Calculated properties

crystal, case, method, remark, result
the reaction SiBr2* → SiBr* + Br* on Si-terminated NbSi2(10-12) precovered with 15.6 Si per nm², 1.53 nm² cell, rev-vdW-DF2, not checked against measurements; the surface itself rearranges; an adsorbed state may be short-lived; the layer rearranges into a lower form than its reference; the layer has a lower arrangement that the search missed; the layer is metastable, reaction energy at infinite separation of the adsorbed species -0.26 eV
β-Si3N4(0001) with surface group densities of 6.0 nm⁻² for NH2 and 6.0 nm⁻² for NH, "etch step (*N)2(*NH)Si(OCH3) + HCl(g) → (*N)2(*NH)SiCl + CH3OH(g) (HCl replacing OCH3), 1.50 nm² slab model", HSE06-D3(BJ)//r2SCAN+rVV10 with a CCSD(T) cluster correction, not checked against measurements, ΣE(isolated products) − ΣE(isolated reactants) 0.11 eV; reaction energy before product desorption (relative to isolated reactants) -0.23 eV; desorption energy E_des of the volatile product 0.34 eV
MgF2(110) surface, "ligand transfer F* + SiHCl(CH3)2 → Cl* + SiHF(CH3)2, which hands Cl to a top Mg atom (originally bonded to 5 F), A = 1.58 nm² per surface cell", rev-vdW-DF2//r2SCAN+rVV10, not checked against measurements; the ligand ends on another atom, energy change from the most tightly bound state found to the separated products 1.11 eV
otherwise clean Ge(001)-2×1, "reaction NH* → N* + H* (decomposition of an adsorbed fragment; the group's H moves to a surface Ge atom that is bonded to its site) bridging neighbouring atoms of two dimers in one row (Ge and Ge), 2.56 nm² cell", HSE06-D3(BJ)//r2SCAN+rVV10, not checked against measurements; the surface rearranged as it relaxed, reaction energy (ΔE_rxn) 1.14 eV
step HCOOH* + Cl* → HCOO* + HCl* on Rh(211) with a preadsorbed Cl coverage of 5.6 nm⁻², lateral cell area: 1.07 nm², r2SCAN+rVV10//rev-vdW-DF2, not checked against measurements; the slab's lower magnetic state isn't used, reaction energy at infinite separation of the adsorbed species 0.33 eV
amorphous SiO2 network averaging 1/6 OH group per Si atom (model stoichiometry Si36O75H6), "reaction Si-O + HBr → Si-Br + H-O of one molecule with one Si-O bond, attack on Si bonded to 4 O, cleaving one typical 1.61 Å bond to O that bridges 2 Si at 156°", rev-vdW-DF2 on r2SCAN+rVV10 geometries, the same calculation in r2SCAN+rVV10 missed its lab check on reaction energies; the glass is a bond-switching model, reaction energy relative to the gas-phase molecule and the pristine glass (negative = exothermic) 1.01 eV
"SiH3OCH3(ads) → CH3O(ads) + SiH3(ads) on ZrSi2(021) (Si termination, axis order c < a < b)", -, RPBE//rev-vdW-DF2, not checked against measurements, reaction energy at infinite separation of the adsorbed species -1.33 eV
"bare cubic TaN(100), distorted", "etch step ClF3(g) → Cl (on 1 Ta) + 3 F (each on 1 Ta) (ClF3 breaking its Cl-F bond), A = 1.54 nm² per surface cell", r2SCAN+rVV10, not checked against measurements; its electronic state is in doubt; the ideal slab's distortion is peculiar to this cell, reaction energy referenced to the separated reactants -15.65 eV
dissociation of adsorbed Al(N(CH3)2)F2 into adsorbed AlF2 and adsorbed N(CH3)2 on Al-terminated D023-ZrAl3(110), -, rev-vdW-DF2, this method puts whole depositions too far uphill, reaction energy at infinite separation of the adsorbed species 0.08 eV
the reaction CH3CHNCH3* → CH3CNCH3* + H* on Al-terminated Ni2Al3(10-11), -, rev-vdW-DF2, not checked against measurements, reaction energy at infinite separation of the adsorbed species 0.03 eV
reaction HMe-amd* → Me-amd* + H* on Al-terminated NiAl(100), "HMe-amd: N,N'-dimethylacetamidine, Me-amd: N,N'-dimethylacetamidinate", rev-vdW-DF2, not checked against measurements, reaction energy at infinite separation of the adsorbed species -0.28 eV
HCHO* → CH2* + O* on Ir(100), -, RPBE//rev-vdW-DF2, not checked against measurements, reaction energy at infinite separation of the adsorbed species -0.31 eV